Computed values

beta-strontium orthosilicate (space group P21/c), Ba substitutional on Sr (8-fold site), site fraction 1/8 | DFT (PBEsol) | substitution energy: 0.36 eV
TaPd12Sn3 (space group P4/mmm), Ga substitutional on Sn (site 2 of 2), site fraction 1/6 | DFT (PBEsol) | substitution energy: -0.07 eV
TaW3 (space group P4/mmm), Zr substitutional on Ta, site fraction 1/8 | N12 (remark: doubtful: it includes the strain energy of another functional's geometry) | substitution energy: 0.76 eV
YRhAu2 (space group P4/mmm), Hf substitutional on Y, site fraction 1/8 | r²SCAN+SOC | substitution energy: 0.68 eV
HfNi2Si2 (space group I4/mmm), Au substitutional on Hf, site fraction 1/5 | DFT-LDA (remark: doubtful: it includes the strain energy of another functional's geometry) | substitution energy: 3.98 eV
Sr5BiAs2 (space group Fmmm), Ni substitutional on As, site fraction 1/8 | DFT (PBEsol) | substitution energy: 3.38 eV
Ruddlesden–Popper Sr3Ti2O7 (space group I4/mmm), Br substitutional on O (site 2 of 3), site fraction 1/14 | DFT (PBEsol) | substitution energy: 3.40 eV
stannite copper zinc germanium selenide, Sb substitutional on Ge, site fraction 1/4 | DFT (PBEsol) | substitution energy: 0.94 eV
RhCoAl2 (space group Fm-3m), Fe substitutional on Co, site fraction 1/8 | mBEEF (remark: doubtful: it includes the strain energy of another functional's geometry) | substitution energy: 0.25 eV
SrSi2-type barium disilicide, Mn substitutional on Si, site fraction 1/16 | HSE06 hybrid DFT (remark: doubtful) | substitution energy: 0.65 eV
B2 RhIn, Nb substitutional on Rh, site fraction 1/16 | DFT-LDA (remark: doubtful: it includes the strain energy of another functional's geometry) | substitution energy: 1.64 eV
RhIn5 (space group Pmma), Pb substitutional on In (site 2 of 4), site fraction 1/20 | HSE06 hybrid DFT | substitution energy: 0.14 eV
cubic double perovskite strontium aluminum niobate, Ga substitutional on Nb, site fraction 1/4 | r²SCAN+rVV10 | substitution energy: 7.75 eV
blue gold (AuIn2), Mn substitutional on Au, site fraction 1/8 | DFT-LDA (remark: doubtful: a missing or small moment may come from starting with too little spin, or none) | substitution energy: 2.03 eV
beta-PbO2 (space group P42/mnm), Nb substituting for Pb, 1 in 8 | PET-OMAD-S+D3(BJ) (machine-learned potential) | substitution energy: -6.40 eV
Ba2SrAu (space group P4/mmm), Ca substitutional on Ba, site fraction 1/16 | DFT (PBEsol) | substitution energy: 0.05 eV